Computed values

TASK gives interstitial H near the interface of SiO2 on Si0.75Ge0.25(110) strained to Si (0.1 Å into the Si0.75Ge0.25 from interface 2, bonded to 1 O at charge +1, bonded to 1 Si at charge -1) (remark: one site in one model; a metastable level in HSE06; its depth differs with its charge; the same calculation in HSE06 missed its lab check) a (+1/0) charge transition level above the VBM of Si0.75Ge0.25 of 0.32 eV.
r2SCAN gives a Si vacancy near the heterointerface of Si0.75Ge0.25 coherently grown on Si(001) (7.5 Å into the Si from interface 1, at a site bonded to 4 Si) (remark: one site in one model; the same calculation in HSE06 missed its lab check) a (0/-1) charge transition level above the VBM of Si0.75Ge0.25 of 0.28 eV and a (-1/-2) charge transition level above the VBM of Si0.75Ge0.25 of 0.41 eV.